Simulation summary

With r²SCAN, we obtain for RhIrBeAl (space group I4/mmm) a formation energy per atom of -0.87 eV/atom.
Calculations on Au2HgP2 (space group No. 63) with r2SCAN+rVV10 yield a formation energy per atom of -0.17 eV/atom.